antipolar Pbca ZrO2 co-doped with 12.5% La and 6.25% Ge on the cation sublattice and charge-compensated by 3.12% vacancies on the O sublattice, cell and ions relaxed to zero stress, single Zr26La4Ge2O62 SQS cell
functional: GGA-PBEsol
remark: not checked against measurements; the polar phase is strongly distorted; a more distorted form of the stress-free polar phase is lower; the antipolar phase is strongly distorted
energy relative to the polar o-phase (Pca2_1): -3.3 meV per formula unit